First-principles data

* bare Cu(111) surface, reaction BH3 → BH2* + H* (dissociative adsorption), 0.88 nm² cell: r2SCAN+rVV10 transition-state interatomic distance of the B–H bond broken in the reaction 1.94 angstrom, lower bound on the magnitude of the imaginary frequency at the transition state 638 1/cm